Simulation summary

- perovskite SrTiO3 with 1 Zr for Ti in 4 formula units, (001) film at +2% biaxial strain, space group P1, pseudocubic axes a ≤ b, single domain at 0 K and fixed strain: r2SCAN+rVV10 with PBEsol's Born charges and ε∞ (remark: this method missed its lab check; for one orientation of the dopants; seems to include a switch that may be irreversible; the cell is polar, so this may be a frozen ferroelectric's response; r2SCAN+rVV10 missed a lab check of how strain shifts anatase's soft mode; omits the quantum motion that keeps real SrTiO3 non-polar) polarization induced by 1 MV/cm (normal to the film, in the softer sense) 23.11 μC/cm², energy density stored at 1 MV/cm (normal to the film, in the softer sense) 2.52 J/cm³
- rutile TiO2 with 2 Sc for Ti and 1 O vacancy in 8 formula units, lowest arrangement found, (110) film at -2% biaxial strain, space group Imm2, the ideal rutile cell's axes a ≤ b, single domain at 0 K and fixed strain: r2SCAN+rVV10 with PBEsol's Born charges and ε∞ (remark: this method missed its lab check; for one orientation of the dopants; r2SCAN+rVV10 missed a lab check of how strain shifts anatase's soft mode; undoped rutile TiO2 comes out much too soft) polarization induced by 1 MV/cm (normal to the film, in the softer sense) 1.42 μC/cm², energy density stored at 1 MV/cm (normal to the film, in the softer sense) 0.71 J/cm³
- Ge-doped rutile TiO2 (1 Ge replacing Ti in 8 formula units), (001) film at +2% biaxial strain, space group P1, the ideal rutile cell's axes a ≤ b, single domain at 0 K and fixed strain: GGA-PBEsol (remark: the same calculation in r2SCAN+rVV10 missed its lab check; functionals disagree on whether it's polar; the cell is polar, so this may be a frozen ferroelectric's response; r2SCAN+rVV10 missed a lab check of how strain shifts anatase's soft mode; undoped rutile TiO2 comes out much too soft) polarization induced by 1 MV/cm (normal to the film, in the softer sense) 17.27 μC/cm², energy density stored at 1 MV/cm (normal to the film, in the softer sense) 7.57 J/cm³
- SrTiO3 (perovskite, 4 f.u. cell, 1 Hf in place of Ti), (110) film at -2% biaxial strain, space group P1, pseudocubic axes a ≤ b, single domain at 0 K and fixed strain: LDA (remark: the same calculation in r2SCAN+rVV10 missed its lab check; for one orientation of the dopants; seems to include a switch that may be irreversible; the cell is polar, so this may be a frozen ferroelectric's response; r2SCAN+rVV10 missed a lab check of how strain shifts anatase's soft mode; omits the quantum motion that keeps real SrTiO3 non-polar) polarization induced by 1 MV/cm (normal to the film, in the softer sense) 25.70 μC/cm², energy density stored at 1 MV/cm (normal to the film, in the softer sense) 2.95 J/cm³
- anatase TiO2:Si (1 Si_Ti per 8 f.u.), (101) film at -2% biaxial strain, space group Cm, the ideal anatase cell's axes, single domain at 0 K and fixed strain: LDA (remark: the same calculation in r2SCAN+rVV10 missed its lab check; r2SCAN+rVV10 missed a lab check of how strain shifts anatase's soft mode) polarization induced by 1 MV/cm (normal to the film, in the softer sense) 3.38 μC/cm², energy density stored at 1 MV/cm (normal to the film, in the softer sense) 1.68 J/cm³
- rutile phase of TiO2, (111) film at -3% biaxial strain, space group Cm, the ideal rutile cell's axes a ≤ b, single domain at 0 K and fixed strain: LDA (remark: the same calculation in r2SCAN+rVV10 missed its lab check; functionals disagree on how polar it is; seems to include a switch that may be irreversible; the cell is polar, so this may be a frozen ferroelectric's response; r2SCAN+rVV10 missed a lab check of how strain shifts anatase's soft mode; undoped rutile TiO2 comes out much too soft) polarization induced by 1 MV/cm (normal to the film, in the softer sense) 32.23 μC/cm², energy density stored at 1 MV/cm (normal to the film, in the softer sense) 6.79 J/cm³
- rutile-structured TiO2 with 2 gallium substituted for titanium and 1 missing oxygen atom per 8 formula units, lowest arrangement found, (101) film clamped to the lattice of SnO2, space group P1, the ideal rutile cell's axes, single domain at 0 K and fixed strain: LDA (remark: the same calculation in r2SCAN+rVV10 missed its lab check; for one orientation of the dopants; the cell is polar, so this may be a frozen ferroelectric's response; r2SCAN+rVV10 missed a lab check of how strain shifts anatase's soft mode; undoped rutile TiO2 comes out much too soft) polarization induced by 1 MV/cm (normal to the film, in the softer sense) 5.88 μC/cm², energy density stored at 1 MV/cm (normal to the film, in the softer sense) 3.13 J/cm³
- rutile cell of 8 TiO2 formula units with 1 Ti replaced with Al and 1 H inserted interstitially, lowest arrangement found, (101) film clamped to the lattice of IrO2, space group P1, the ideal rutile cell's axes, single domain at 0 K and fixed strain: r2SCAN+rVV10 with PBEsol's Born charges and ε∞ (remark: this method missed its lab check; for one orientation of the dopants; the cell is polar, so this may be a frozen ferroelectric's response; r2SCAN+rVV10 missed a lab check of how strain shifts anatase's soft mode; undoped rutile TiO2 comes out much too soft) polarization induced by 1 MV/cm (normal to the film, in the softer sense) 12.23 μC/cm², energy density stored at 1 MV/cm (normal to the film, in the softer sense) 6.02 J/cm³
- rutile-structured TiO2 with 2 scandium substituted for titanium and 1 missing oxygen atom per 8 formula units, lowest arrangement found, (101) film clamped to the lattice of IrO2, space group P1, the ideal rutile cell's axes, single domain at 0 K and fixed strain: GGA-PBEsol (remark: the same calculation in r2SCAN+rVV10 missed its lab check; r2SCAN+rVV10 missed a lab check of how strain shifts anatase's soft mode; undoped rutile TiO2 comes out much too soft) polarization induced by 1 MV/cm (normal to the film, in the softer sense) 3.90 μC/cm², energy density stored at 1 MV/cm (normal to the film, in the softer sense) 1.95 J/cm³
- rutile-structured TiO2 with 2 scandium substituted for titanium and 1 missing oxygen atom per 8 formula units, lowest arrangement found, (110) film clamped to the lattice of SnO2, space group Cm, the ideal rutile cell's axes a ≤ b, single domain at 0 K and fixed strain: GGA-PBEsol (remark: the same calculation in r2SCAN+rVV10 missed its lab check; for one orientation of the dopants; the cell is polar, so this may be a frozen ferroelectric's response; r2SCAN+rVV10 missed a lab check of how strain shifts anatase's soft mode; undoped rutile TiO2 comes out much too soft) polarization induced by 1 MV/cm (normal to the film, in the softer sense) 2.71 μC/cm², energy density stored at 1 MV/cm (normal to the film, in the softer sense) 1.37 J/cm³
- rutile TiO2 with 1 Hf for Ti in 8 formula units, (101) film clamped to the lattice of SnO2, space group P1, the ideal rutile cell's axes, single domain at 0 K and fixed strain: LDA (remark: the same calculation in r2SCAN+rVV10 missed its lab check; for one orientation of the dopants; the cell is polar, so this may be a frozen ferroelectric's response; r2SCAN+rVV10 missed a lab check of how strain shifts anatase's soft mode; undoped rutile TiO2 comes out much too soft) polarization induced by 1 MV/cm (normal to the film, in the softer sense) 11.62 μC/cm², energy density stored at 1 MV/cm (normal to the film, in the softer sense) 5.79 J/cm³
- Zr-doped rutile TiO2 (1 Zr replacing Ti in 8 formula units), (110) film clamped to the lattice of RuO2, space group C2, the ideal rutile cell's axes a ≤ b, single domain at 0 K and fixed strain: LDA (remark: the same calculation in r2SCAN+rVV10 missed its lab check; functionals give different space groups; for one orientation of the dopants; the field probably drives it into or near another form; the cell is polar, so this may be a frozen ferroelectric's response; r2SCAN+rVV10 missed a lab check of how strain shifts anatase's soft mode; undoped rutile TiO2 comes out much too soft) polarization induced by 1 MV/cm (normal to the film, in the softer sense) 24.11 μC/cm², energy density stored at 1 MV/cm (normal to the film, in the softer sense) 12.55 J/cm³